Computed values

r²SCAN + SOC predicts that NaBiCr2O8 (space group I-4m2) has a SOC-induced valence-band spin splitting of 0.00 meV and a conduction-electron spin splitting of 8 meV.
r²SCAN + SOC predicts that LaMoBO6 (space group P21/c) has a SOC-induced valence-band spin splitting of 0.00 meV, a linear spin-splitting coefficient for holes of 0.00 eV Å, a conduction-electron spin splitting of 0.00 meV and a conduction-band spin-splitting constant α of 0.00 eV Å.
r²SCAN + SOC predicts that Sr3Ga3Ge2SbO14 (space group No. 150) has a SOC-induced valence-band spin splitting of 14 meV, a linear spin-splitting coefficient for holes of 0.21 eV Å and a conduction-electron spin splitting of 0.00 meV.
r²SCAN + SOC gives HgCdS2 (space group No. 166) a SOC-induced valence-band spin splitting of 0.00 meV, a linear spin-splitting coefficient for holes of 0.00 eV Å, a conduction-electron spin splitting of 0.00 meV and a conduction-band spin-splitting constant α of 0.00 eV Å.
r²SCAN + SOC predicts that Sb2OSe2 (space group No. 12) has a SOC-induced valence-band spin splitting of 0.00 meV, a linear spin-splitting coefficient for holes of 0.00 eV Å, a conduction-electron spin splitting of 0.00 meV and a conduction-band spin-splitting constant α of 0.00 eV Å.
r²SCAN + SOC predicts that C4H16CoN11O3 (space group No. 15) has a SOC-induced valence-band spin splitting of 0.00 meV, a linear spin-splitting coefficient for holes of 0.00 eV Å, a conduction-electron spin splitting of 0.00 meV and a conduction-band spin-splitting constant α of 0.00 eV Å.
r²SCAN + SOC predicts that CsCdAuTe2 (space group No. 67) has a SOC-induced valence-band spin splitting of 0.00 meV, a linear spin-splitting coefficient for holes of 0.00 eV Å, a conduction-electron spin splitting of 0.00 meV and a conduction-band spin-splitting constant α of 0.00 eV Å.
r²SCAN + SOC gives WO3 (space group No. 193) a SOC-induced valence-band spin splitting of 0.00 meV, a linear spin-splitting coefficient for holes of 0.00 eV Å, a conduction-electron spin splitting of 0.00 meV and a conduction-band spin-splitting constant α of 0.00 eV Å.
r²SCAN + SOC predicts that BaBiCuTe3 (space group No. 11) has a SOC-induced valence-band spin splitting of 0.00 meV, a linear spin-splitting coefficient for holes of 0.00 eV Å, a conduction-electron spin splitting of 0.00 meV and a conduction-band spin-splitting constant α of 0.00 eV Å.
r²SCAN + SOC gives Rb2CaCd2S4 (space group No. 12) a SOC-induced valence-band spin splitting of 0.00 meV, a linear spin-splitting coefficient for holes of 0.00 eV Å, a conduction-electron spin splitting of 0.00 meV and a conduction-band spin-splitting constant α of 0.00 eV Å.
r²SCAN + SOC gives KNaAl2Br8 (space group No. 148) a SOC-induced valence-band spin splitting of 0.00 meV, a linear spin-splitting coefficient for holes of 0.00 eV Å, a conduction-electron spin splitting of 0.00 meV and a conduction-band spin-splitting constant α of 0.00 eV Å.
r²SCAN + SOC gives RaLa2F8 (space group No. 12) a SOC-induced valence-band spin splitting of 0.00 meV, a linear spin-splitting coefficient for holes of 0.00 eV Å, a conduction-electron spin splitting of 0.00 meV and a conduction-band spin-splitting constant α of 0.00 eV Å.
r²SCAN + SOC gives Cs2PdPoO6 (space group No. 164) a SOC-induced valence-band spin splitting of 0.00 meV, a linear spin-splitting coefficient for holes of 0.00 eV Å, a conduction-electron spin splitting of 0.00 meV and a conduction-band spin-splitting constant α of 0.00 eV Å.
r²SCAN + SOC gives RbTlCuCl5 (space group No. 15) a SOC-induced valence-band spin splitting of 0.00 meV, a linear spin-splitting coefficient for holes of 0.00 eV Å, a conduction-electron spin splitting of 0.00 meV and a conduction-band spin-splitting constant α of 0.00 eV Å.
r²SCAN + SOC gives Zn3Sb4O6F6 (space group No. 217) a SOC-induced valence-band spin splitting of 0.00 meV and a conduction-electron spin splitting of 3 meV.
r²SCAN + SOC predicts that CsTlGa2Br8 (space group No. 148) has a SOC-induced valence-band spin splitting of 0.00 meV, a linear spin-splitting coefficient for holes of 0.00 eV Å, a conduction-electron spin splitting of 0.00 meV and a conduction-band spin-splitting constant α of 0.00 eV Å.